[PBE0-D3(BJ) on r²SCAN+rVV10 geometries] carbon-doped oxide (SiCOH) with one CH3 for every three Si (amorphous Si30C10O55H30 model), reaction Si-O + H2O → Si-OH + H-O of one molecule with one Si-O bond, site-averaged over 3 representative bonds (remark: the same calculation in r2SCAN+rVV10 missed its lab check on reaction energies; the glass is a bond-switching model): ΔE_r with respect to the isolated gas molecule and the empty glass host (exothermic if < 0) = 0.33 eV
[RPBE//r²SCAN+rVV10] α-cristobalite SiO2(101) with 4.9 single silanols per nm², reaction O-Mo(NtBu)2(NMe2)* + H → O-Mo(NtBu)2* + HNMe2 (ligand's removal by a hydrogen atom; following O-H* + Mo(NtBu)2(NMe2)2 → O-Mo(NtBu)2(NMe2)* + HNMe2; the grafted Mo is bonded to one O of the surface), 1.63 nm² cell (remark: not checked against measurements): reaction energy ΔE, separated reactants → separated products = -1.18 eV, reaction energy from separated reactants to adsorbed products, before desorption = -1.65 eV, energy needed to release the adsorbed product into the gas phase = 0.47 eV
[RPBE//rev-vdW-DF2] the reaction C2H4* → 2 CH2* on Si-terminated TaSi2(10-12) (remark: not checked against measurements; the surface itself rearranges): ΔE_rxn (species adsorbed separately) = 0.01 eV
[r²SCAN+rVV10//rev-vdW-DF2] reaction H2O* + O* → 2 OH* on Si-terminated tetragonal MoSi2(112) (remark: not checked against measurements): ΔE_rxn (species adsorbed separately) = -1.49 eV
[optB88-vdW//rev-vdW-DF2] AlH(CH3)2I* dissociation into AlH(CH3)I* and CH3* on the Al-terminated θ-CuAl2(001) surface (remark: this method puts whole depositions too far uphill): ΔE_rxn (species adsorbed separately) = -0.13 eV
[r²SCAN+rVV10//rev-vdW-DF2] reaction Mo(acac)* → Mo* + acac* on Mo(110), acac: acetylacetonate (remark: this method puts whole depositions too far uphill): ΔE_rxn (species adsorbed separately) = -0.18 eV
[rev-vdW-DF2] reaction Rh(cod)* + O* → Rh(cyclo[CH2CH2CHCHCH2CHCHCH])* + OH* on Rh(211), cod: 1,5-cyclooctadiene (remark: this method puts whole depositions too far uphill): ΔE_rxn (species adsorbed separately) = -0.34 eV
[RPBE//rev-vdW-DF2] H abstraction from adsorbed cyclo[CH2CH2CH2CH2CH] giving adsorbed cyclo[CH2CH2CH2CHCH] and adsorbed H on Ni-terminated δ-Ni2Si(100) (b < a < c setting) (remark: not checked against measurements): ΔE_rxn (species adsorbed separately) = -0.32 eV